Simulation summary

Within r2SCAN, a neutral O vacancy in SbB4As3O16 [I-4] is found to have a total magnetic moment change ΔM upon vacancy formation of 0.00 μ_B.
Within r2SCAN+U, a neutral vacant Ni site in Sc3FeNiLi3O8 [#3] is found to have a total magnetic moment change ΔM upon vacancy formation of 4 μ_B.
Within r2SCAN, a neutral oxygen vacancy (V<sub>O</sub>) in Y<sub>3</sub>CuO<sub>6</sub> [P-1] is found to have a total magnetic moment change ΔM upon vacancy formation of 2 μ_B.
Within r2SCAN+rVV10, a neutral bismuth vacancy (V<sub>Bi</sub>) in Bi<sub>2</sub>SiO<sub>4</sub> [Ccce] is found to have a total magnetic moment change ΔM upon vacancy formation of 0.00 μ_B.
A neutral gallium vacancy (V<sub>Ga</sub>) in BeGaBr<sub>3</sub> [P2<sub>1</sub>/c] was studied in r2SCAN, where its total magnetic moment change ΔM upon vacancy formation equals 1 μ_B.
A neutral oxygen vacancy (V<sub>O</sub>) in Pb<sub>3</sub>Ru<sub>3</sub>O<sub>10</sub> [I-4m2] was studied in r2SCAN, where its total magnetic moment change ΔM upon vacancy formation equals 0.29 μ_B.
A neutral nitrogen vacancy (V<sub>N</sub>) in Sc<sub>2</sub>TaN<sub>3</sub> [Pnma] was studied in r2SCAN, where its total magnetic moment change ΔM upon vacancy formation equals 0.00 μ_B.
A neutral cadmium vacancy (V<sub>Cd</sub>) in LiHgCd<sub>3</sub>InTe<sub>2</sub>Se<sub>4</sub> [P-42<sub>1</sub>m] was studied in r2SCAN, where its total magnetic moment change ΔM upon vacancy formation equals 0.00 μ_B.
Within r2SCAN+rVV10, a neutral mercury vacancy (V<sub>Hg</sub>) in MgHgTe<sub>2</sub> [R-3m] is found to have a total magnetic moment change ΔM upon vacancy formation of 0.00 μ_B.
Within r2SCAN, a neutral oxygen vacancy (V<sub>O</sub>) in ScAlB<sub>2</sub>O<sub>6</sub> [C2/c] is found to have a total magnetic moment change ΔM upon vacancy formation of 0.00 μ_B.
Within r2SCAN, a neutral oxygen vacancy (V<sub>O</sub>) in TaAsO<sub>5</sub> [C2] is found to have a total magnetic moment change ΔM upon vacancy formation of 0.00 μ_B.
A neutral In vacancy in ZrAuIn [F-43m] was studied in r2SCAN, where its total magnetic moment change ΔM upon vacancy formation equals 3 μ_B.
A neutral silver vacancy (V<sub>Ag</sub>) in TlAgMgHgS<sub>4</sub> [I-4] was studied in r2SCAN, where its total magnetic moment change ΔM upon vacancy formation equals 0.00 μ_B.
Within r2SCAN, a neutral silicon vacancy (V<sub>Si</sub>) in Ac<sub>2</sub>Si<sub>2</sub>S<sub>7</sub> [P2<sub>1</sub>/c] is found to have a total magnetic moment change ΔM upon vacancy formation of 0.00 μ_B.
A neutral oxygen vacancy (V<sub>O</sub>) in MnSb<sub>2</sub>O<sub>4</sub> [P4<sub>2</sub>/mbc] was studied in r2SCAN+U, where its total magnetic moment change ΔM upon vacancy formation equals 0.00 μ_B.
Within r2SCAN, a neutral nitrogen vacancy (V<sub>N</sub>) in Mo<sub>5</sub>N<sub>6</sub> [P6<sub>3</sub>/mcm] is found to have a total magnetic moment change ΔM upon vacancy formation of 0.00 μ_B.
A neutral tellurium vacancy (V<sub>Te</sub>) in Ca<sub>4</sub>Cd<sub>2</sub>As<sub>2</sub>Te<sub>3</sub> [P-3m1] was studied in r2SCAN+rVV10, where its total magnetic moment change ΔM upon vacancy formation equals 0.00 μ_B.
A neutral Ho vacancy in HoIrPb [P-62m] was studied in r2SCAN (remark: 4f moments left out), where its total magnetic moment change ΔM upon vacancy formation equals 0.00 μ_B.
A neutral oxygen vacancy (V<sub>O</sub>) in Ba<sub>2</sub>MnTiO<sub>6</sub> [R3m] was studied in r2SCAN, where its total magnetic moment change ΔM upon vacancy formation equals 0.00 μ_B.
A neutral Te vacancy in NaBiTeS [F-43m] was studied in r2SCAN+rVV10, where its total magnetic moment change ΔM upon vacancy formation equals 0.00 μ_B.
Within r2SCAN, a neutral platinum vacancy (V<sub>Pt</sub>) in HfPt<sub>5</sub>Sn [P4/mmm] is found to have a total magnetic moment change ΔM upon vacancy formation of 0.00 μ_B.
Within r2SCAN+rVV10, a neutral aluminum vacancy (V<sub>Al</sub>) in GaAlTe<sub>2</sub> [Cmc2<sub>1</sub>] is found to have a total magnetic moment change ΔM upon vacancy formation of 0.00 μ_B.
A neutral oxygen vacancy (Vac<sub>O</sub>) in AlVO<sub>4</sub> [P-1] was studied in r2SCAN+U, where its total magnetic moment change ΔM upon vacancy formation equals 2 μ_B.
Within r2SCAN, a neutral platinum vacancy (V<sub>Pt</sub>) in Mg<sub>12</sub>Pt<sub>9</sub>Zn<sub>4</sub> [F-43m] is found to have a total magnetic moment change ΔM upon vacancy formation of 0.00 μ_B.